{"compound": "a-InGaZnO4", "system": "O atom (neighbours Zn at 1.89 Å (which has 4 O), Ga at 1.97 Å (4 O), In at 2.37 Å (6 O), In at 2.37 Å (6 O); 1.89 Å from the defect) at an O vacancy (charge 0; the missing O was bonded to 1 In and 2 Ga; nearest metals Ga at 1.6 Å, Ga at 1.8 Å, In at 2.3 Å, Zn at 2.9 Å and Zn at 3.0 Å)", "method": "DFT (r2SCAN)", "remark": "such values missed their lab check; a learned potential made the glass", "oxygen-17 quadrupolar coupling C_Q [MHz]": -2.27, "ηQ": 0.77}